formula, symmetry, case, theory, lowest optical phonon at the zone centre (negative if imaginary) [cm⁻¹]
orthorhombic Co2C, "Pnnm, no. 58", +2.4% [100] uniaxial strain, MACE-MPA-0 (machine-learned potential), 85.06
tetragonal Na2Mg2PSb, "P4mm, no. 99", -, PET-MAD-S 1.6 (machine-learned potential), 73.95